Computed values

Within PBE+D3(BJ), cubic Se (space group Pm-3m) is found to have a B$_{0}$ of 80 GPa. Experimentally, Se (phase not stated) has a bulk modulus of 9.1 GPa (298 K, isothermal).
Within SevenNet-l3i5 (machine-learned potential), tetragonal Mn$_{2}$FeNi (space group P4/mmm) (remark: doubtful: it relaxed to a cell whose proportions differ from the given one's by over 8%) is found to have a B$_{0}$ of 154 GPa.
hexagonal Na$_{6}$SbBi (space group P-6m2) was studied in DFT-PBEsol, where its B$_{0}$ equals 19 GPa.
Within DFT-r2SCAN, orthorhombic AgTlTe (space group Pnma) is found to have a B$_{0}$ of 39 GPa.
cubic Te (space group Pm-3m) was studied in PET-OMAD-S (machine-learned potential), where its B$_{0}$ equals 50 GPa. Experimentally, Te (P3121) has a bulk modulus of 23 GPa (measurement temperature between 1 and 300 K).
Within PET-MAD-S 1.6 (machine-learned potential), TaSi4CGe4 (space group R3m) is found to have a B$_{0}$ of 84 GPa.
cubic TiRu (space group Pm-3m) (on the lattice of ZrRu) was studied in DFT-PBE, where its B$_{0}$ equals 88 GPa.
Within DFT-PBE, cubic MnZn$_{3}$ (space group Pm-3m) (remark: not the ground state) is found to have a B$_{0}$ of 90 GPa.
trigonal InGaAlN$_{3}$ (space group P3m1) was studied in DFT-PBEsol, where its B$_{0}$ equals 169 GPa.
Within DFT (LDA), MgCd4O5 (space group R3m) is found to have a B$_{0}$ of 118 GPa.
Fe (space group Fm-3m) was studied in DFT-PBE (remark: doubtful), where its B$_{0}$ equals 284 GPa. Experimentally, Fe (α, Im-3m) has a bulk modulus of 170 GPa.
C5Si (space group P-3m1) was studied in GFN1-xTB (tight binding), where its B$_{0}$ equals 361 GPa.
HfSiC2 (space group P63mc) was studied in PET-MAD-S 1.6 (machine-learned potential), where its B$_{0}$ equals 161 GPa.
trigonal InGaAlSb$_{3}$ (space group P3m1) was studied in AM05, where its B$_{0}$ equals 47 GPa.
Within PET-MAD-S 1.6 (machine-learned potential), rhombohedral Pb$_{2}$SnCd$_{2}$Se$_{5}$ (space group R3m) is found to have a B$_{0}$ of 55 GPa.
orthorhombic MnFeCo (space group Fmm2) was studied in MEAM (force field), where its B$_{0}$ equals 175 GPa.